Calculated properties

Cu2AuPt9 (space group P4/mmm, tetragonal), neutral platinum vacancy (site 2 of 4), 48 atoms per supercell, pure elements as reference
functional: MACE-MPA-0 (machine-learned potential)
defect formation energy: 1.46 eV

Ba2Ta2O7 (space group Cmcm), Cs substituting for Ba (12-fold site), 1 in 8
functional: DFT-LDA
remark: doubtful: it includes the strain energy of another functional's geometry
ΔE_sub: 5.56 eV